DFT results

rev-vdW-DF2 predicts that N(CH3)2-precovered (3.9 nm⁻²), Si-terminated TaSi2(10-12) with adsorbed TaBr5 (surface cell area 1.53 nm²) (remark: it may split as it lands) has a net atoms-in-molecules (AIM) charge of the adsorbate of -0.33 e, a change in surface work function after adsorption of 1.06 eV and a highest-frequency harmonic mode of the adsorbate of 263 cm-1.
r²SCAN predicts that an O atom (bonded to 2 In and 2 Ga; 3.49 Å from the defect) at an O vacancy holding one H (charge -1; as H on metal; the missing O was bonded to 2 In, 1 Ga and 1 Zn; nearest metals In at 1.8 Å, In at 2.2 Å, Ga at 2.4 Å, Zn at 2.8 Å and Zn at 3.4 Å) in amorphous In-Ga-Zn oxide (In:Ga:Zn = 2:1:3) (remark: not checked against measurements; a learned potential made the glass; it may ionize in a larger cell; metals trap two of the electrons, and in HSE06 such forms are almost never as stable as charge +1; includes a lasting rearrangement of the glass; without the cell's charged background, about 0.2 eV higher per unit of positive charge; with the core hole its sign may differ) has an initial-state oxygen 1s core-electron binding energy minus its mean value in the film without defects of -0.26 eV and an initial-state O 1s core-level binding energy shift relative to the same atom in the defect-free structure of -0.04 eV.